DFT results

(2×2)-O/Ru(0001) (0.25 ML, hcp hollow), surface Ru atom (bonded to 9 Ru, and to Cl of the adsorbate; 1.2 Å below the adsorbate-free surface's top heavy atom) beside intact adsorbed GaCl3, 0.99 nm⁻² coverage
functional: r2SCAN on r2SCAN+rVV10 geometries
remark: at best metastable, as a reacted form is lower
Ru Bader charge (ground state): 0.10 e
net Bader charge of the core-ionized ruthenium atom, core-hole charge included: -0.19 e